Simulation summary

We ran DFT (LDA) on PtMoSe$_2$Te$_2$ in Cm and found that its D(E) averaged from about 0.2 eV below to about 0.2 eV above E$_F$ is 0.610 states/eV per atom.

We ran TASK on Co$_2$Mg$_2$Si in P4/mbm and found that its D(E) averaged from about 0.2 eV below to about 0.2 eV above E$_F$ is 0.623 states/eV per atom.

When Y$_3$AgAs$_2$Te$_2$ in P$\bar{4}$m2 is calculated with revTPSS (remark: doubtful: it includes the strain energy of another functional's geometry), the enthalpy of formation is -0.91 eV atom⁻¹.

We ran PET-OMAD-S+D3(BJ) (machine-learned potential) on AlGeS3 in P-31m (on the lattice of InGeS3) (remark: doubtful: a control may not isolate what it is meant to, or may not be quite as described) and found that its bulk modulus is 25 GPa.

When ScYO$_4$ in Cm ((001) biaxial strain, ε = -0.5%) is calculated with HSE06+BSE, the binding energy of the first direct exciton is 1.146 eV, the energy of the first bright exciton is 4.364 eV and the n(589 nm) with excitonic effects is 2.118.

We ran DFT-r2SCAN on Hg$_3$Pb$_2$SeTe$_4$ in I4mm and found that its mean atomic volume is 30.4 Å3/atom.

When UAs (phase not stated) is measured, the ordered moment is 1.93 μB (for U, 78 K, type I antiferromagnetic structure, neutron diffraction). When uranium arsenide in Pm$\bar{3}$m is calculated with DFT-r2SCAN, the single-crystal elastic constant C12 is 58.34 GPa, the single-crystal elastic constant C44 is 25.87 GPa, the maximum local spin moment is 2.586 μB, the VRH Poisson's ratio is 0.335, the longitudinal wave velocity of the polycrystalline aggregate is 3.610 km s⁻¹ and the polycrystalline transverse sound velocity is 1.800 km s⁻¹.

When LaMg$_2$Ba in Fm$\bar{3}$m is calculated with SevenNet-0 (machine-learned potential), the mean atomic volume is 35.9 Å3/atom.

When TaSrO$_3$ in I4/mcm (under uniaxial strain of +0.5% in the [110] direction) is calculated with DFT-r2SCAN, the D(E) averaged from about 0.2 eV below to about 0.2 eV above E$_F$ is 0.243 states/eV per atom, the E(ε) − E(0) is 0.279 meV per atom and the uniaxial stress (tension positive) is 1.585 GPa.

When Sc3NiGa3Ge2 in P-62m is calculated with MACE-MPA-0 (machine-learned potential), the bulk modulus is 94 GPa.

We ran DFT-r2SCAN on In$_5$NiMn$_4$ in P4/mmm and found that its mean atomic volume is 17.9 Å3/atom.

We ran DFT-r2SCAN on monoclinic silver(I) carbonate (uniaxially strained by +2% along [001], zero transverse strain) and found that its conduction-band effective mass is 0.72 mₑ.